Task: estimate the DFT-HSE06 result for a neutral Ce monovacancy (V_Ce) in CeAl2Ge2 [P-3m1] (simulation box of 30 atoms) (remark: doubtful: the cells may be in different spin or electronic states, so their differences needn't come from the stated change).
Answer: density of states within about 0.4 eV of the Fermi energy 0.387 states/eV per atom, spin polarization ratio near the Fermi energy 53.97 %, total magnetic moment per cell 6.37 μB and largest atomic spin magnetic moment 1.055 μB

Q: What does DFT-PBEsol give for the (100) face of NbRu3 [I4/mmm] (film thickness 5.8 Å)?
A: The work function Φ is 4.66 eV.

Q: What does HSE12 give for the (110) face of Cu2HgGeS2Se2 [Fmm2] (film thickness 8.4 Å)?
A: The ionization potential is 6.06 eV.

Task: estimate the DFT (LDA) result for a neutral Np antisite on the Al site (Np_Al) in NpAl2 [Fd-3m] (simulation box of 24 atoms).
Answer: density of states within about 0.4 eV of the Fermi energy 1.826 states/eV per atom, spin polarization ratio near the Fermi energy 28.38 %, total magnetic moment per cell 18.1 μB and largest atomic spin magnetic moment 3.429 μB

Q: What does DFT-PBEsol give for L12 CrNi3?
A: The a-axis lattice constant is 3.496 Å, the density is 8.862 g/cc, the average nearest-neighbor distance is 2.472 Å and the mean interatomic distance between nickel and its 12 nearest neighbouring atoms is 2.472 Å.

Q: What does DFT-PBEsol give for the (010) face of cesium trifluorostannate [Pnma] (film thickness 9.0 Å)?
A: The average nearest-neighbor distance is 2.232 Å, the film thickness measured between the outermost atomic centers is 7.323 Å and the shortest nearest-neighbor distance is 2.052 Å.

Task: estimate the DFT-r2SCAN result for the (010) face of PtNi2Cu3 [Cm] (film thickness 7.8 Å).
Answer: magnetization M 0.23 μ_B/atom

Q: What does DFT-HSE06 give for a substitutional Cl impurity at the Te site (Cl_Te) (3-fold site) in a sheet of diantimony tritelluride (1-in-36 replacement) (remark: doubtful)?
A: The work function Φ is 4.47 eV.

Q: What does DFT-PBEsol give for Na4Ag2ICl5 [C2/m]?
A: The formation enthalpy is -1.29 eV atom⁻¹.

Q: What does EAM (force field) give for TaCu5 [P4/mmm]?
A: The V/N is 12.7 Å^3/atom.

Task: estimate the DFT-PBEsol result for the (11-20) surface of KTlCl2 [R3m] (4.3 Å film).
Answer: calculated smallest valence-to-conduction band gap at the same k-point 3.792 eV

Task: estimate the HSE03 result for a substitutional Mo impurity at the Nb site (Mo_Nb) (site 4 of 4) in Ta2Nb4C3 [Cm] (1-in-12 replacement).
Answer: density of states within about 0.4 eV of the Fermi energy 0.283 states/eV per atom

Task: estimate the r2SCAN+D3(BJ) result for a 2D form of ZrGeSeTe3 [Cmc21] (1 ML).
Answer: cleavage energy Ecl 0.36 J/m2

Task: estimate the DFT-r2SCAN result for the (100) face of CaMnFeGe2 [I-4m2] (film thickness 3.9 Å).
Answer: calculated E_gap 0.00 eV

Task: estimate the DFT-PBEsol result for Pb2CdS3 [Cmcm].
Answer: hole effective mass (harmonic mean over directions) 0.415 m_0

Q: What does DFT-PBEsol give for the (100) face of Rb2KOCl [Cmcm] (film thickness 8.2 Å)?
A: The calculated E_gap is 0.48 eV.